Computed values

1. monoclinic HfO2 [P21/c], C on O's site next to interstitial Cu: HSE06 (remark: the host may rearrange around C_O–Cu_i(+4); a level of C_O–Cu_i may be missing) association energy for C$_{O}$[+3] + Cu$_{i}$[+1] -> (C$_{O}$-Cu$_{i}$)[+4] (positive if bound) 0.11 eV